Calculated properties

PBE gives trigonal Te (P3121) (-0.75% uniaxial strain along [11-20]) a strain energy of 0.134 meV per atom and a uniaxial stress (+ tensile, − compressive) of -0.160 GPa.
PBE predicts that Sr2HfRuO6 (C2/m) (+1% biaxial strain in the (001) plane) has a longest Sr bond length in the first coordination shell of 3.135 Å and an out-of-plane strain ε_⊥ for the (001) orientation of -0.896 %.